tetragonal CePmO<sub>2</sub>I<sub>2</sub> in P4mm by r²SCAN+rVV10 shifted to the HSE06 gap -> ordinary-ray index of refraction at a wavelength of 589 nm 2.04, refractive index at 589 nm for light polarized along c 1.95
ScTaO4 in Pnc2 by DFT (r2SCAN) -> hydrostatic pressure coefficient of the energy gap 2.7 meV/GPa, calculated ∂E<sub>g</sub>/∂(ln V) -0.50 eV, calculated slope of the minimum direct gap vs. ln(V/V<sub>0</sub>) -0.50 eV, bulk modulus −V(∂P/∂V) 185 GPa
orthorhombic Sc<sub>2</sub>HfCo in Cmcm by DFT (r2SCAN) -> 3d orbital population per Sc atom (occupied states) 1.8, mean energy of the filled scandium 3d states measured from the Fermi level -1.40 eV, 5d orbital population per Hf atom (occupied states) 3.2, mean energy of the filled hafnium 5d states measured from the Fermi level -1.57 eV, 3d orbital population per Co atom (occupied states) 7.9, mean energy of the filled cobalt 3d states measured from the Fermi level -1.93 eV
monoclinic GaPSe<sub>4</sub> in C2/c by r²SCAN+rVV10 -> 44 component of the elastic stiffness tensor in Voigt notation 3.9 GPa, 55 component of the elastic stiffness tensor in Voigt notation 3.4 GPa, 66 component of the elastic stiffness tensor in Voigt notation 4.1 GPa, 15 component of the elastic stiffness tensor in Voigt notation 3.7 GPa, 25 component of the elastic stiffness tensor in Voigt notation -0.4 GPa, 35 component of the elastic stiffness tensor in Voigt notation -2.1 GPa
monoclinic CuMn<sub>5</sub>Br<sub>12</sub> in C2/m by r²SCAN+U+rVV10 -> 3d orbital population per Cu atom (occupied states) 9.5, occupied Cu 3d band centre relative to the VBM -2.30 eV, 3d orbital population per Mn atom (occupied states) 5.2, occupied Mn 3d band centre relative to the VBM -3.39 eV, 4p orbital population per Br atom (occupied states) 5.5, occupied Br 4p band centre relative to the VBM -2.40 eV
ZrF4 in P42/m by hybrid DFT (HSE06) -> calculated band gap E<sub>g</sub> 7.41 eV
tetragonal Cs<sub>4</sub>AlSbCl<sub>12</sub> in P4/mmm by r²SCAN+rVV10 -> mean atomic volume 29.4 Å^3/atom
hexagonal TlMo<sub>3</sub>Se<sub>3</sub> in P6<sub>3</sub>/m by r²SCAN+rVV10 -> Fermi-level DOS including spin-orbit effects 0.015 per eV per atom
rhombohedral Y<sub>8</sub>GeP<sub>3</sub>Te<sub>4</sub> in R-3m by r²SCAN+rVV10 -> real part of the relative permittivity at 633 nm 6.0, imaginary part of the dielectric constant at a wavelength of 633 nm 7.3
tetragonal Sr<sub>2</sub>Mn<sub>2</sub>CuAs<sub>2</sub>O<sub>2</sub> in I-4m2 by DFT (r2SCAN) -> net spin moment 0.01 μB per atom
Rb2MnSc2Se6 in C2/m by r²SCAN+rVV10 shifted to the HSE06 gap -> refractive index along the b axis at 589 nm 2.63, n<sub>a</sub>(589 nm) 2.63, n(589 nm, E ⊥ ab) 2.65
C8H17NO8 in P-1 by r²SCAN+rVV10 shifted to the HSE06 gap -> principal refractive index at 589 nm approximately along b* 1.55, refractive index at 589 nm in a direction 28° from the a axis 1.58, n at 589 nm along the indicatrix axis 45° from the crystallographic c axis 1.59